With RPBE, we obtain for diffusion of Bi along the Σ9 (221)[1-10] symmetric tilt grain boundary of fcc Cu (remark: the same calculation in r2SCAN missed its lab check; may depend on the cell's width) a migration energy of the substitutional bismuth–copper vacancy complex along [11-4] of 1.52 eV and a migration energy of the Bi interstitial or interstitialcy along [1-10] of 0.45 eV.